With r2SCAN molecular dynamics, we obtain for the recoil ejection of HfF5 from the surface of amorphous HfO$_{2}$ slab, bare before O was replaced by 2 F at 5.0 per nm² (single trajectory, E$_{recoil}$ = 13.05 eV, whole-group kick of HfF$_{5}$ (shared ligands counted) outward along the normal, 1 Hf-F + 4 F-Hf anchoring bonds, Hf depth 1.87 Å below the highest atom, 1.19 nm² cell at 0 K) (remark: a learned potential made the glass) a magnetic moment within the HfF5's atomic spheres (at 17.03 fs) of 0.00 μB, a magnetic moment within the HfF5's atomic spheres (at 38.03 fs) of 0.00 μB, a magnetic moment within the HfF5's atomic spheres (at 59.03 fs) of 0.00 μB, a magnetic moment within the HfF5's atomic spheres (at 82.43 fs) of 0.00 μB, a magnetic moment within the HfF5's atomic spheres (at 106.57 fs) of 0.00 μB and a magnetic moment within the HfF5's atomic spheres (at 130.6 fs) of 0.00 μB.